compound, symmetry, system, functional, remark, surface energy [J/m²], lab value
MoRu, #166, "(11-20)-oriented surface, slab thickness = 5.5 Å", PBEsol, doubtful: it includes the strain energy of another functional's geometry, 2.99, -
wurtzite aluminum monophosphide, #186, "(10-10)-oriented surface, slab thickness = 16.7 Å", LAK, doubtful: it includes the strain energy of another functional's geometry, 0.98, -
fcc cobalt metal, -, "(001)-oriented surface, slab thickness = 5.2 Å", MEAM (force field), -, 2.34, "Co (Fm-3m): mean surface energy 1.95 J/m² (solid-vapour, near melting point)"
NbTaO5, #11, "(010)-oriented surface, slab thickness = 5.7 Å", PBE, doubtful: it includes the strain energy of another functional's geometry, 0.61, -
D03 AlCu3, -, "(110)-oriented surface, slab thickness = 6.2 Å", PET-MAD-S 1.6 (machine-learned potential), -, 1.63, -
Mo2Ti2CN, #119, "(100)-oriented surface, slab thickness = 8.4 Å", PET-OMat-S (machine-learned potential), -, 1.81, -
akimotoite (magnesium metasilicate), #148, "(11-20)-oriented surface, slab thickness = 7.1 Å", SevenNet-l3i5 (machine-learned potential), -, 1.33, -
TiPdSi2, P21/m, "(010) surface, 3.5 Å film", WC, -, 1.63, -